First-principles data

CaTaNi10 (space group Pmmm)
functional: r2SCAN
formation energy: -0.05 eV per atom

AsBiSe3 (space group #160)
functional: HSE06
calculated least direct gap: 0.77 eV
calculated band gap with spin-orbit coupling: 0.47 eV
calculated least direct gap with spin-orbit coupling: 0.47 eV

Ge5Ni3Pr2 (space group #72)
functional: r2SCAN
mean Bader charge (Pr): 1.52 e
mean Bader charge (Ni): -0.41 e
mean Bader charge (Ge): -0.36 e

MgSn9Y2 (space group #123)
functional: r2SCAN
absorption of a small sphere in water (400 to 700 nm): 8.9 μm²/μm³
absorption of a small sphere in water (700 to 1350 nm): 1.8 μm²/μm³

AuSnTe4 (space group P2/m)
functional: r²SCAN+rVV10
unscreened plasma energy of free electrons: 3.23 eV
least unscreened plasma energy over polarisations: 1.88 eV
lowest plasmon: 15.22 eV
sunlight absorbed by an opaque piece: 54 %
daylight through a 10 nm film: 36 %
width of hyperbolic range: 0.00 eV

InLa2Ni4Sb3 (space group #115)
functional: HSE06
calculated band gap with spin-orbit coupling: 0.00 eV

P4PaSr2Y (space group #10)
functional: r²SCAN+rVV10
mean Bader charge (Sr): 1.43 e
mean Bader charge (Y): 1.87 e
mean Bader charge (Pa): 2.02 e
mean Bader charge (P): -1.69 e

Cs3Hg2Cl2F5 (space group I4/mmm)
functional: r²SCAN+rVV10
electron mass (in the ab plane): 0.53 m_e
electron mass (along c): 0.42 m_e

AlCaH6Na (space group #216)
functional: r2SCAN
field gradient Vzz (Na): 0.00 ×10²¹ V/m²
field gradient Vzz (Ca): 0.00 ×10²¹ V/m²
field gradient Vzz (Al): 0.00 ×10²¹ V/m²
field gradient Vzz (H): 0.47 ×10²¹ V/m²
field gradient's asymmetry (H): 0.32
quadrupole coupling size (H): 0.032 MHz

alpha-BaO8P2Zr
functional: r2SCAN
elastic constant (C46): -12.8 GPa

RbYbO2 (space group R-3m)
functional: r²SCAN shifted to the HSE06 gap
refractive index at long wavelengths: 1.75
electronic permittivity: 3.06
refractive index at 589 nm: 1.77
birefringence at long wavelengths: 0.066
birefringence at 589 nm: 0.071
Abbe number: 62

Ta2Cr3Ga (space group R-3m)
functional: r2SCAN
field gradient Vzz (Ta): -4.77 ×10²¹ V/m²
field gradient's asymmetry (Ta): 0.00
quadrupole coupling size (Ta): 365 MHz
highest NQR line (Ta): 78.3 MHz
field gradient Vzz (Cr): 4.01 ×10²¹ V/m²
field gradient's asymmetry (Cr): 0.29